DFT (r2SCAN) predicts that a neutral Mg-on-Ag antisite (site 2 of 5) in MgAg12Sn3 (P4/mmm) (32-atom cell) has an average displacement of first-nearest-neighbor atoms away from the defect site of -0.004 Å and a greatest distance moved by any host atom of 0.013 Å.
hybrid DFT (HSE06) gives the (010) facet of Au₆Pd₂Cr (No. 12) (7.9 Å film) (remark: not the ground state) a net magnetization of 0.53 μB per atom.
DFT (r2SCAN) gives the (112̄0) facet of Mo₃W₂Nb₄ (No. 164) (4.5 Å film) a density of states within about 0.2 eV of the Fermi energy of 1.405 states/eV per atom.
DFT (PBEsol) gives Au substituting for Pb (site 1 of 6) in Pb6SSe3Te2 (Pmm2) (1 in 24) a calculated HOMO-LUMO gap of 0.000 eV.
DFT (PBEsol) predicts that the neutral neon interstitial in K₂SiAs₂ (No. 72) (30-atom cell, from the pure elements) has a defect formation enthalpy ΔHf of 0.51 eV.
DFT (r2SCAN) gives MgBa₈ (No. 139) a formation energy per atom of 0.02 eV atom⁻¹.
MS0 gives the (101) facet of Cu₄Au (No. 139) (10.7 Å film) (remark: doubtful: it includes the strain energy of another functional's geometry) a surface energy of 1.49 J/m2. Experimentally, Cu0.8Au0.2 (alloy) has a mean surface energy of 1.16 J/m² (1123 K).
DFT (PBEsol) gives the (001) facet of In₂Au₅ (No. 15) (11.3 Å film) a surface energy of 0.97 J/m2.
OFR2 gives Bi₃SbAsSe₂ (No. 2) a density of states within about 0.4 eV of the Fermi energy of 0.317 states/eV per atom.
vdW-DF predicts that a neutral Ge vacancy in ScGeNbO6 (P42nm) (36-atom cell) has a net spin magnetization integrated over the cell of 2.001 μB and a largest local magnetic moment (spin contribution) of 0.699 μB.
hybrid DFT (HSE06) predicts that CaBa₃TeSe₃ (No. 38) has a direction-averaged hole mass mh (harmonic mean) of 0.455 mₑ and a ΔH_mix relative to Ba₃CaSe₄ (Cmmm) and Ba₃CaTe₄ (Cmmm) of 8.530 meV/atom.
DFT (PBEsol) gives MgCd3STe3 (P3m1) (remark: without LO-TO splitting) a highest Γ-point phonon frequency of 273 cm-1.
hybrid DFT (HSE06) predicts that a neutral native aluminum interstitial in AlBa₃N₃ (No. 176) (42-atom cell) has a calculated HOMO-LUMO gap of 0.473 eV, a net spin magnetization integrated over the cell of 1 μB and a largest local magnetic moment (spin contribution) of 0.079 μB.
GAM predicts that a sheet of SnPt2O6 has an ionization potential (IP) of 7.04 eV.
DFT (LDA) gives ZnCoSc (No. 157) a density of states within about 0.4 eV of the Fermi energy of 0.763 states/eV per atom.
vdW-DF3-opt2 predicts that ZnZr₂Si (No. 38) has a density of states within about 0.2 eV of the Fermi energy of 0.628 states/eV per atom and an avg. Fermi velocity vF of 3.693 10⁵ m/s.